First-principles data

S on Cl's site in RbZn(HSeO3)2Cl [P2/c] was studied in HSE06 hybrid DFT, where its (+/0) CTL above the VBM equals 0.48 eV, its (+/0) CTL below the CBM equals 5.43 eV, its (0/−) CTL above the VBM equals 2.93 eV and its (0/−) CTL below the CBM equals 2.97 eV.
Li_Sr in Sr3B6O11F2 [P21] (site 2a at 0.02 0 0.24) was studied in r2SCAN with HSE06 band edges (remark: further charges may be stable), where its (0/−) CTL above the VBM equals 1.80 eV and its (0/−) CTL below the CBM equals 5.45 eV.
V_Sr in antiperovskite Sr3SnO was studied in r2SCAN+rVV10 with HSE06 band edges, where its (0/−) CTL above the VBM equals 0.00 eV, its (0/−) CTL below the CBM equals 0.16 eV, its (−/2−) CTL above the VBM equals 0.00 eV and its (−/2−) CTL below the CBM equals 0.15 eV.
A vanadium-on-Mg antisite defect in alpha-Mg2V2O7 [P21/c] (site 4e at 0.15 0.12 0.46) was studied in HSE06 hybrid DFT, where its (0/−) CTL above the VBM equals 3.95 eV, its (0/−) CTL below the CBM equals 0.84 eV, its (−/2−) CTL above the VBM equals 3.96 eV and its (−/2−) CTL below the CBM equals 0.82 eV.
Within HSE06 hybrid DFT, Sc_Zn in spinel ZnSc2O4 is found to have a (+/0) CTL above the VBM of 4.85 eV and a (+/0) CTL below the CBM of 0.03 eV.
Within r2SCAN with HSE06 band edges, Mg_Ga in ordered In0.5Ga1.5O3 [P-1] (site 2i at 0.42 0.69 0.82) is found to have a (0/−) CTL above the VBM of 1.30 eV and a (0/−) CTL below the CBM of 2.46 eV.
Within DD-RSH-CAM, Cl_O in C18H15CrNO3 [P-1] (site 2i at 0.41 0.1 0.03) is found to have a (+/0) CTL above the VBM of 2.29 eV, a (+/0) CTL below the CBM of 3.47 eV, a (0/−) CTL above the VBM of 5.01 eV and a (0/−) CTL below the CBM of 0.75 eV.
Within r2SCAN with HSE06 band edges, Po_i in PoO2 [Fm-3m] is found to have a (6+/5+) CTL above the VBM of 0.86 eV, a (6+/5+) CTL below the CBM of 1.72 eV, a (5+/4+) CTL above the VBM of 0.93 eV, a (5+/4+) CTL below the CBM of 1.65 eV, a (4+/2+) CTL above the VBM of 1.54 eV and a (4+/2+) CTL below the CBM of 1.04 eV.
V_Zn in ZnSn2O5 [Cmcm] was studied in r2SCAN with HSE06 band edges (remark: further charges may be stable), where its (2+/0) CTL above the VBM equals 0.33 eV, its (2+/0) CTL below the CBM equals 2.41 eV, its (−/2−) CTL above the VBM equals 1.75 eV and its (−/2−) CTL below the CBM equals 0.99 eV.
Te_i in 3R-MoTe2 was studied in HSE06 hybrid DFT, where its (0/−) CTL above the VBM equals 0.89 eV and its (0/−) CTL below the CBM equals 0.36 eV.
Within r2SCAN with HSE06 band edges, Ga on Ge's site in KGeH3 [P21/m] (remark: further charges may be stable) is found to have a (+/−) CTL above the VBM of 1.93 eV and a (+/−) CTL below the CBM of 1.18 eV.
P_S in NbS4 [C2/c] (site 8f at 0.25 0.44 0.56) was studied in r2SCAN+rVV10 with HSE06 band edges, where its (0/−) CTL above the VBM equals 0.68 eV and its (0/−) CTL below the CBM equals 0.93 eV.
Interstitial H in NaPr(SeO4)2 [P-1] was studied in r2SCAN with HSE06 band edges (remark: 4f levels left out), where its (+/−) CTL above the VBM equals 3.50 eV and its (+/−) CTL below the CBM equals 2.28 eV.
Within r2SCAN with HSE06 band edges, Bi vacancy in SrBi2Ta2O9 [Aea2] (remark: By its imaginary polar vibration the perfect crystal would distort at 0 K, and these numbers are for the undistorted form) is found to have a (2+/+) CTL above the VBM of 0.98 eV, a (2+/+) CTL below the CBM of 2.72 eV, a (+/3−) CTL above the VBM of 1.58 eV and a (+/3−) CTL below the CBM of 2.12 eV.
Pb_Hf in monoclinic HfO2 [P21/c] was studied in r2SCAN with HSE06 band edges (remark: further charges may be stable), where its (0/2−) CTL above the VBM equals 3.03 eV and its (0/2−) CTL below the CBM equals 2.66 eV.
Within PBE0, the Sc_Mg–Sc_Mg center in rock-salt MgO is found to have a (2+/+) CTL above the VBM of 5.51 eV and a (+/0) CTL above the VBM of 6.45 eV.